gaseous W(cyclo[NSiH2NHSiH2])Cl4 by ωB97M-V//ωB97X-D3(BJ) → ground-state spin multiplicity 2
N vacancy near the interface of Si<sub>3</sub>N<sub>4</sub> on the polar faces of Al<sub>0.25</sub>Ga<sub>0.75</sub>N, 1.8 Å into amorphous Si<sub>3</sub>N<sub>4</sub> from interface 2 (N face, (000-1), of Al<sub>0.25</sub>Ga<sub>0.75</sub>N), site bonded to 3 Si by HISS (remark: one site in one model; the same calculation in HSE06 missed its lab check) → U_eff = E(q+1) + E(q−1) − 2E(q) at q = +2 0.89 eV
adsorbate-free CaO(100), reaction Ca(acac)2* + 2 H* (on O) → Ca vacancy holding 2 H + Ca(acac)2(g) at a top Ca atom (originally bonded to 5 O), 1.37 nm² supercell by r2SCAN+rVV10 (remark: not checked against measurements) → desorption energy of the etching product 3.87 eV
gas-phase addition reaction of MoO<sub>2</sub>F<sub>2</sub> with SiH<sub>2</sub>Cl<sub>2</sub> giving MoO(SiH<sub>2</sub>ClO)ClF<sub>2</sub> by PBE0-D3(BJ)//ωB97X-D3(BJ) (remark: not checked against measurements) → Δ<sub>r</sub>H(298 K) -47.9 kJ/mol
F-covered amorphous HfO<sub>2</sub> (6.7 F atoms/nm²), ligand transfer F* + SiCl4 → Cl* + SiFCl3, which hands Cl to a top Hf atom (originally bonded to 5 F and 1 O), 1.19 nm² supercell by r2SCAN+rVV10 (remark: this method missed its lab check on barriers; one patch of a glass that a learned potential made; the surface is metastable, as it has a lower form) → intrinsic activation energy (relative to the adsorbed reactant) 0.79 eV, saddle-point energy relative to the separated reactants 0.13 eV, reverse activation barrier relative to the adsorbed products 0.76 eV, overall barrier including desorption (largest rise from any state to a later one) 0.79 eV
AuAl<sub>2</sub> (purple plague) in Fm-3m, #225, cleavage along the (100) plane, fluorite, interlayer spacing at the cut 1.50 Å, complementary Al and Au terminations by r2SCAN → unrelaxed E<sub>sep</sub> (opening δ = 1.05 Å) 1.630 J m-2, unrelaxed E<sub>sep</sub> (opening δ = 1.4 Å) 2.216 J m-2, unrelaxed E<sub>sep</sub> (opening δ = 1.9 Å) 2.809 J m-2, unrelaxed E<sub>sep</sub> (opening δ = 2.6 Å) 3.208 J m-2, unrelaxed E<sub>sep</sub> (opening δ = 3.6 Å) 3.396 J m-2, energy per unit area to pull the two halves far apart without relaxation 3.449 J m-2
(22-41)/(22-41) symmetric tilt interface with common [1-100] axis between two grains of hcp Hf by RPBE (remark: not checked against measurements; the work of separation may be too high; may not be converged; may depend on the cell's size) → ideal work of separation 2.92 J m-2
single gas-phase pair of neutral Fe and Hg atoms, zero of energy at infinitely separated atoms, lowest electronic state obtained by scalar-relativistic CCSD(T) (remark: not checked against measurements) → pair interaction energy at an interatomic distance of 0.35 Å 7476.3 eV, pair interaction energy at an interatomic distance of 0.8 Å 448.7 eV, pair interaction energy at an interatomic distance of 0.9 Å 274.3 eV, pair interaction energy at an interatomic distance of 1 Å 174.8 eV, pair interaction energy at an interatomic distance of 1.2 Å 75.53 eV, pair interaction energy at an interatomic distance of 1.3 Å 50.91 eV
antipolar orthorhombic (Pbca) Hf0.5Zr0.5O2 with Al on 6.25% of the cation sites and compensating vacancies on 1.56% of the O sites, stress-free, one quasi-random Hf15Zr15Al2O63 cell by r2SCAN+rVV10 → Q<sub>Bader</sub>(Al), mean 2.59 e, Q<sub>Bader</sub>(Hf), mean 2.73 e, Q<sub>Bader</sub>(Zr), mean 2.68 e, Q<sub>Bader</sub>(O), mean -1.37 e
*CH<sub>3</sub>C(CH<sub>3</sub>)N → *CH<sub>3</sub>C(CH<sub>2</sub>)N + *H on the Ni/Si-terminated NiSi(111) facet by RPBE//rev-vdW-DF2 (remark: not checked against measurements) → Δ<sub>r</sub>E for separately adsorbed species -0.39 eV
amorphous InGaO_x (In/Ga = 1/1), O atom (bonded to 3 In; to 3 In and 1 Ga without the defect; 2.26 Å from the defect) at an O vacancy holding one H (charge -1; as H on metal; the missing O was bonded to 3 In and 1 Ga; nearest metals Ga at 1.7 Å, In at 1.8 Å, In at 2.5 Å, Ga at 3.6 Å and Ga at 3.7 Å) by r2SCAN (remark: not checked against measurements; a learned potential made the glass; metals trap two of the electrons, and in HSE06 such forms are almost never as stable as charge +1; without the cell's charged background, about 0.2 eV higher per unit of positive charge; with the core hole its sign may differ) → initial-state chemical shift of the O 1s binding energy from its mean in the defect-free film -0.58 eV, initial-state O 1s core-level shift (CLS) from the same atom's binding energy in the pristine structure -0.15 eV
single gas-phase pair of neutral Ni and Rh atoms, energy: CM frame, scattering: classical, potential: repulsive part, state: lowest found by scalar-relativistic r2SCAN (remark: not checked against measurements) → momentum transfer cross-section σ<sub>mt</sub> at a collision energy of 100 eV 3.83 Å², momentum transfer cross-section σ<sub>mt</sub> at a collision energy of 300 eV 2.45 Å², momentum transfer cross-section σ<sub>mt</sub> at a collision energy of 1000 eV 1.39 Å², momentum transfer cross-section σ<sub>mt</sub> at a collision energy of 3000 eV 0.760 Å²